Pd2Ag7 (P-31m), In substituting for Ag (next to 10 Ag and 2 Pd), 1 in 21 | AM05 (remark: doubtful: it includes the strain energy of another functional's geometry) | substitution energy: -0.30 eV
Ni4ZnO8 (R-3m), Co substituting for Ni (site 1 of 2), 1 in 8 | HISS (remark: not the ground state) | net spin moment of the cell: 3 μB | largest spin moment on one atom: 1.754 μB
CuPdTiHf(110) surface (P4mm, no. 99), d_slab = 9.1 Å | DFT (LDA) | computed band gap: 0.00 eV
Mn12Th (I4/mmm, no. 139), point defect Fe_Mn (14-fold site), substituted fraction x = 1/24 | DFT-PBEsol (remark: doubtful) | lattice constant a: 8.314 Å | lattice constant c: 4.513 Å
ordered CuZn0.5Hg1.5BSe4 (C2, no. 5) | MACE-MPA-0 (machine-learned potential) | energy of formation: -0.21 eV per atom
GeCu2O4 (C2/c), Pb substituting for Ge, 1 in 4 | DFT-r2SCAN | net spin moment of the cell: 0.000 μB | largest spin moment on one atom: 0.679 μB
antiperovskite ZnNi3N, point defect O_N, substituted fraction x = 1/8 | MS-PBEl | density of states within about 0.4 eV of the Fermi level: 0.668 states/eV per atom
Au2MgBa, (11-20)-cut slab, with a thickness of about 14 Å, orientation given in the ordered crystal's own axes | DFT-PBEsol | lattice constant a: 6.099 Å | lattice constant b: 8.122 Å | mean distance to the nearest neighbour: 2.885 Å | height between the outermost atoms: 11.72 Å